Computed values

LAK on r2SCAN geometries run on a-InGaZnO4 at a low density of 4.75 g/cm³, Ga atom (bonded to 5 O; 3.60 Å from the defect) at an O vacancy (charge 0; the missing O was bonded to 3 In; nearest metals In at 1.9 Å, In at 2.1 Å, In at 2.4 Å, Ga at 3.3 Å and Ga at 3.6 Å) (remark: such values missed their lab check; a learned potential made the glass) finished: quadrupole coupling C_Q of ⁷¹Ga = 8.4 MHz